First-principles data

Calculations on BaNiZnP4 [I-4m2] with r2SCAN yield a maximum phonon frequency ω_max at the Gamma point (no NAC) of 458 1/cm, a lowest optic-mode frequency ω_opt,min of 64 1/cm and a frequency ω for in-phase motion of barium and its periodic copies of 71 1/cm.
With PBEsol, we obtain for Zr2BBi [P6_3/mmc] an average volume per atom of 19.3 Å3/atom.
With HSE06, we obtain for CdIn2I4 [P21] a calculated Eg^dir of 2.55 eV.
Calculations on CsPdBr3 [C2/m] with r2SCAN+rVV10 yield an average volume per atom of 37.0 Å3/atom.
Calculations on Mg4Tl3Ge4 [C2/m] with r2SCAN, from the optical spectrum yield a Drude plasma frequency of 4.82 eV.
Calculations on NbO2I [P4mm] with r2SCAN yield a high-frequency dielectric constant of 5.66.
With r2SCAN, we obtain for Na3Li4Cu10 [P4/mmm] a D_calc of 4.12 g/cm³, a decomposition energy ΔEd (compound minus competing phases) of 64 meV per atom and a Fermi-level density of states of 0.35 per eV per atom.
Calculations on Cu2CoAlO4 [P-3m1] with r2SCAN yield an average volume per atom of 9.8 Å3/atom.
With optB88-vdW, we obtain for gamma′-GaSe a formation energy from the elements of -0.58 eV/atom. In experiments on GaSe (phase not stated), the formation enthalpy is -158.99 kJ/mol (298 K).
With r2SCAN's bands fitted to HSE06's (with spin-orbit coupling), we obtain for NbS2Cl2 [C2/m] (temperature: 300, bands: hse06, carriers: electrons, doping: 19) an Eg of the adopted band structure in HSE06 with spin-orbit interaction of 2.31 eV.
With HSE06, we obtain for Cd2ScSbO6 [R-3] a calculated Eg^dir of 3.68 eV and a D_calc of 6.70 g/cm³.
With HSE06, we obtain for PtI2 [P2_1/c] a calculated energy gap of 1.53 eV.
With r2SCAN, we obtain for 3R-AgScO2 a high-frequency dielectric constant of 5.38, a lowest optical phonon frequency at Γ of 93 1/cm, a maximum phonon frequency ω_max at Γ (with NAC) of 689 1/cm and a mean wavenumber of the polar vibrational modes of 361 1/cm.
With r2SCAN+rVV10, we obtain for Ca4Yb [P6_3/mmc] a formation energy from the elements of 0.02 eV/atom.
Calculations on TlI2 [P-1] with r2SCAN+rVV10 (remark: without LO-TO splitting) yield a maximum zone-center phonon frequency (no LO-TO splitting) of 121 1/cm.
With r2SCAN, we obtain for NaCaAs [P4/nmm] an average volume per atom of 24.5 Å3/atom.